Computed values

According to DFT (PBE), ZnSnPAs (space group Cc) has a formation energy of -0.2 eV/atom. According to DFT-LDA, monoclinic BiCu4P3S4 (space group Pm) has a density of states within about 0.4 eV of the Fermi level of 0.146 states/eV per atom. According to PET-OMat-S (machine-learned potential), the orthorhombic Sn4Pd (110) surface (space group Ccce) (8.4 Å slab) has a surface energy of 0.5 J/m2. At the SevenNet-l3i5 (machine-learned potential) level, the orthorhombic AlSc2N3 (001) surface (space group Immm) (9.2 Å slab) shows a surface energy of 2.1 J/m2. According to DFT (PBE), tetragonal Pd8SbI (space group P-4) has a lattice constant a of 5.459 Å, a lattice constant c of 5.938 Å, a density of 10.32 g/cm³, a mean distance to the nearest neighbour of 2.609 Å and a mean distance from Sb to its 8 nearest neighbours of 2.603 Å. According to DFT (r2SCAN), the trigonal MoTaCN (11-20) surface (space group P3m1) (4.4 Å slab) has a density of states within about 0.2 eV of the Fermi level of 0.361 states/eV per atom. According to DFT (PBEsol), In substituting for Si in YFe2Si2 (space group I4/mmm) (1 in 10) has a lattice constant a of 3.935 Å, a lattice constant c of 9.643 Å, a mean distance from the doped site to its 5 nearest neighbours of 2.501 Å and a change in volume per atom of 3.099 %. According to DFT (r2SCAN), an In atom occupying a Mg lattice site (In(Mg)) in trigonal Mg2SrAs2 (space group P-3m1) (-3% biaxial strain in the (0001) plane (indexed on the ordered cell), 25% In doping) (remark: doubtful) has a net spin moment of the cell of 0.976 μB.